Calculated properties

CH3NHCH2* → CH3NHCH* + H* on W(110) by rev-vdW-DF2 (remark: not checked against measurements) => reaction energy for separately adsorbed reactants and products -0.44 eV
baddeleyite-type HfO2, carbon dopant on an oxygen site, lowest-energy configuration for each charge state by DFT-HSE06 (remark: the supercell may bias an open shell's anisotropy; not checked against measurements) => change in formation energy per unit tensile biaxial strain in the (001) plane for charge state +1 with the Fermi level at the valence band maximum -85 meV/%, strain sensitivity of the charged-state formation energy at the VBM, q = +1, uniaxial tensile stress along [100], signed per unit tensile strain -18 meV/%
reaction SiOF2⁺(g) → SiOF(g) + F⁺(g) by ωB97M-V//ωB97X-D3(BJ) (remark: not checked against measurements) => 0 K dissociation energy 12.05 eV
methylated amorphous SiO2 (a model of SiOCH), with 2.8 Si-CH3 and 1.4 OH per nm², carrying the product of O-H* + Ru(dmbd)(CO)3 → O-Ru(CO)3(dmbd·H)*, reaction Ru(CO)3(dmbd·H)* + H2 → RuH(CO)3(dmbd·H)* + H* (with that H on an atom that held the fragment), 1.45 nm² of surface per supercell by optB88-vdW//r2SCAN+rVV10 (remark: not checked against measurements; one patch of a glass that a learned potential made; the slab may have a lower form) => activation energy Ea referenced to the adsorbed state 1.28 eV, ΔETS (vs. separated reactants) 1.17 eV, final-state energy with products adsorbed, relative to reactants at infinite separation 0.47 eV
Ge4SSe3 (P-1, no. 2), interstitial boron, chemically ordered alloy by r2SCAN+rVV10 => dNN(B–S) at q = +3 1.89 Å, dNN(B–S) at q = +1 1.90 Å, dNN(B–S) at q = -1 1.77 Å, dNN(B–S) at q = -2 1.81 Å, dNN(B–S) at q = -3 1.83 Å
Ge-substituted HfO2 (monoclinic, P21/c) with a Ge cation fraction of 18.8%, relaxed lattice parameters and positions (zero stress), one Hf26Ge6O64 SQS, no configurational averaging by DFT (LDA) => mean static dielectric constant at fixed strain 18.0, minimum principal value of the static relative permittivity tensor at fixed strain 15.5, middle eigenvalue of the static dielectric tensor at fixed strain 18.2, largest eigenvalue of the static dielectric tensor at fixed strain 20.2
amorphous InGaZnO_x (In/Ga/Zn molar ratio 2/1/2), Zn atom (bonded to 4 O; 3.77 Å from the defect) at an O vacancy (charge 0; the missing O was bonded to 3 In and 1 Ga; nearest metals Ga at 1.6 Å, In at 1.9 Å, In at 2.4 Å, In at 2.4 Å and Ga at 3.5 Å) by LAK on r2SCAN geometries (remark: such values missed their lab check; a learned potential made the glass) => C_Q (e²qQ/h) of ⁶⁷Zn 18.8 MHz
CF3* → CF2* + F* on Rh(111) by rev-vdW-DF2 (remark: this method missed its lab check) => activation energy from the adsorbed reactant 0.35 eV
H/Si(001)-(2×1) surface, reaction SnCl2(g) + H* → SnHCl2* (insertion in a surface bond) at a surface Ge atom next to Si, simulation box cross-sectional area: 2.36 nm2 by r2SCAN+rVV10 => ΔE_ZPE for the forward barrier from the adsorbed state -0.04 eV, ZPE correction to the TS energy (relative to separated reactants) -0.04 eV, ZPE(adsorbed pre-reaction complex) − ZPE(separated reactants) 0.00 eV, zero-point correction to the reaction energy (from the separated reactants to the product) 0.01 eV
gaseous BMe(OEt)⁻, singlet, anion of: ethoxo(methyl)boron by ωB97X-D3(BJ) => energy of zero-point vibrations 2.947 eV
gaseous Ir(C5Me5), name: (pentamethylcyclopentadienyl)iridium by B2GP-PLYP-D3(BJ)//ωB97X-D3(BJ) (remark: a ground state's spin is unsure) => singlet–triplet electronic energy gap (ES − ET) -0.15 eV
β-Si3N4 (P63/m), Ta on Si's site, charge 0, spin 1/2, about Cs symmetry, nucleus: Ta with 5 N at 1.94 to 2.73 Å, part of the defect and with the most spin by DFT-HSE06 => atomic spin population (Voronoi partitioning) 0.625 electrons, integrated s spin density inside the atomic PAW sphere 0.118 electrons, site-projected net spin of p character (PAW sphere) 0.002 electrons, d-orbital spin population in the atom's PAW sphere 0.587 electrons, f-orbital spin population in the atom's PAW sphere 0.001 electrons